Ta2V0.083Mg0.917O6 (P42/mnm), random alloy by r2SCAN+U → formation energy -3.2 eV/atom
BiYO₃ (Pnma, no. 62) by r²SCAN → formation energy -2.5 eV/atom
Ca₂Br₃Cl (P3̄m1, no. 164) by r2SCAN+rVV10 → formation energy -2.4 eV/atom
NiₓCa₁₋ₓNb₂O₆ (x = 0.083) (Pbcn, no. 60), randomly substituted solid solution by r2SCAN+U → formation energy -3.2 eV/atom